First-principles data

At the r²SCAN level, In$_8$PbSn$_2$ (space group I4/mmm) shows a crystal density of 7.62 g/cm3, an atomization energy per atom of 2.55 eV/atom and a DOS(E$_F$) of 0.46 per eV per atom. At the r²SCAN level, Mn$_2$CoB$_2$ (space group Cmmm) shows a crystal density of 6.89 g/cm3, an energy above the convex hull of competing phases of 39 meV/atom, an atomization energy per atom of 5.09 eV/atom and a DOS(E$_F$) of 0.34 per eV per atom. At the r2SCAN+rVV10 level, cesium lead fluoride (space group R3c) shows a crystal density of 6.15 g/cm3, an energy above the convex hull of competing phases of 8 meV/atom and an atomization energy per atom of 4.05 eV/atom. Experiment gives CsPbF3 (Pm-3m) a density of 6 g/cm³. At the r²SCAN level, TaON (space group Pmn21) shows a crystal density of 9.90 g/cm3, an energy above the convex hull of competing phases of 129 meV/atom and an atomization energy per atom of 7.25 eV/atom. According to r²SCAN, Ba$_3$SnO (space group Imma) has a crystal density of 5.55 g/cm3, an energy above the convex hull of competing phases of -59 meV/atom, an atomization energy per atom of 4.07 eV/atom and a DOS(E$_F$) of 0.02 per eV per atom. According to r²SCAN, MgRuPdSb (space group P4/nmm) has a crystal density of 9.08 g/cm3, an atomization energy per atom of 4.04 eV/atom and a DOS(E$_F$) of 0.414 per eV per atom. According to r²SCAN, KHgZnF$_6$ (space group F$\bar{4}$3m) has a crystal density of 4.88 g/cm3, an energy above the convex hull of competing phases of 51 meV/atom, an atomization energy per atom of 3.00 eV/atom and a DOS(E$_F$) of 0.28 per eV per atom. At the r2SCAN+rVV10 level, La$_2$Ge$_2$Te (space group R$\bar{3}$m) shows a crystal density of 6.56 g/cm3, an energy above the convex hull of competing phases of -8 meV/atom, an atomization energy per atom of 5.07 eV/atom and a DOS(E$_F$) of 0.41 per eV per atom. According to r2SCAN+U, barium molybdate (space group P2$_1$/c) has a crystal density of 4.66 g/cm3 and an energy above the convex hull of competing phases of 35 meV/atom. When BaMoO4 (I41/a) is measured, the density is 4.975 g/cm³ (298 K). According to r2SCAN+U, TiV$_2$O$_7$ (space group C2/c) has a crystal density of 4.21 g/cm3 and an energy above the convex hull of competing phases of 55 meV/atom. According to r²SCAN, Sr$_3$SnS$_4$ (space group I$\bar{4}$3m) has a crystal density of 3.85 g/cm3, an energy above the convex hull of competing phases of 5 meV/atom and an atomization energy per atom of 4.53 eV/atom. According to r2SCAN+rVV10, Hf4AsN4Br2 (space group R-3m) has a crystal density of 9.02 g/cm3, an energy above the convex hull of competing phases of 29 meV/atom, an atomization energy per atom of 6.50 eV/atom and a DOS(E$_F$) of 0.12 per eV per atom. According to r²SCAN, NaTaWSi4O14 (space group Pc) has a crystal density of 4.08 g/cm3, an energy above the convex hull of competing phases of 36 meV/atom and an atomization energy per atom of 6.42 eV/atom. According to r²SCAN, Be$_3$Zr$_2$O$_7$ (space group P$\bar{4}$2$_1$m) has a crystal density of 4.84 g/cm3, an energy above the convex hull of competing phases of 111 meV/atom and an atomization energy per atom of 6.80 eV/atom. At the GGA-PBEsol level, YGe$_2$ (space group I4$_1$/amd) shows a crystal density of 6.15 g/cm3, an energy above the convex hull of competing phases of 111 meV/atom and a DOS(E$_F$) of 0.35 per eV per atom. According to r²SCAN, TaVP4 (space group Cm) has a crystal density of 6.64 g/cm3, an energy above the convex hull of competing phases of 23 meV/atom, an atomization energy per atom of 5.03 eV/atom and a DOS(E$_F$) of 0.05 per eV per atom. At the r2SCAN+rVV10 level, pyrite-type MnTe2 (space group Pa-3) shows a crystal density of 6.28 g/cm3, an energy above the convex hull of competing phases of -17 meV/atom and an atomization energy per atom of 3.23 eV/atom. Experiment gives it a density of 6.15 g/cm³ (from lattice constant). According to r2SCAN+U, ZnCo2O4 (space group Fd-3m) has a crystal density of 6.25 g/cm3 and an energy above the convex hull of competing phases of -47 meV/atom. At the GGA-PBEsol level, CaLaH$_5$ (space group P4/mmm) shows a crystal density of 3.86 g/cm3 and an energy above the convex hull of competing phases of 15 meV/atom. At the rev-vdW-DF2 level, Si2AsP (space group P-6m2) shows a crystal density of 3.08 g/cm3 and an energy above the convex hull of competing phases of 26 meV/atom. According to r²SCAN, BeSi$_5$C$_4$N$_2$ (space group P$\bar{4}$m2) has a crystal density of 3.24 g/cm3, an energy above the convex hull of competing phases of 37 meV/atom and an atomization energy per atom of 6.22 eV/atom. At the r²SCAN level, C15 ZrV2 (space group Fd-3m) (no spin) shows a crystal density of 6.51 g/cm3, an atomization energy per atom of 4.90 eV/atom and a DOS(E$_F$) of 1.991 per eV per atom. When ZrV2 (Fd-3m) is measured, the density is 6.4 g/cm³. At the r2SCAN+rVV10 level, CdAl$_2$SiP$_4$ (space group I$\bar{4}$2m) shows a crystal density of 3.19 g/cm3, an energy above the convex hull of competing phases of 2 meV/atom and an atomization energy per atom of 3.98 eV/atom. According to r2SCAN+rVV10, DyGaSb$_2$ (space group C222$_1$) has a crystal density of 7.88 g/cm3, an energy above the convex hull of competing phases of 82 meV/atom and a DOS(E$_F$) of 0.19 per eV per atom.